Calculated properties

| Crystal | Space group | Functional | Result | lab value |
|---|---|---|---|---|
| NaLi2MoO4 | I-4 | r2SCAN | maximum local spin moment 0.708 μ_B; median energy of optical transitions 7.462 eV; energy per atom referenced to the I-42m atomic arrangement 26.12 meV per atom | - |
| FeF2 | I4/mmm | HISS | maximum local spin moment 3.719 μ_B | FeF2 (P42/mnm): ordered moment 4 μB (for Fe, 23 K) |